Computed values

compound; symmetry; case; theory; bulk modulus [GPa]
Cd4SSe2Te; Cm; -; PBEsol; 51
Zn2Cd2STe3; C2; -; PBEsol; 50
GaB₂N₂P; I4̄m2; -; r2SCAN; 216
LaY₂InN; P4/mmm; -; PBEsol; 85
Ba3Ga3Ge2SbO14; P321; -; PBEsol; 99
ordered Ga₀.₆Al₀.₄P₀.₄Sb₀.₆; R3m; -; PET-MAD-S 1.6 (machine-learned potential); 59
monoclinic Ag₂CO₃; -; at 4 GPa; PBEsol; 95
BaB2GeO6; R-3; -; MACE-MPA-0 (machine-learned potential); 105
ordered HfS₀.₅Se₁.₂₅Te₀.₂₅; P3m1; -; rVV10; 36
W6PbGe2P3; Cmm2; -; PET-OMAD-S (machine-learned potential); 157
YScCO; P6₃mc; -; HSE06; 143
GaAl₂NP₂; Imm2; -; vdW-DF2; 85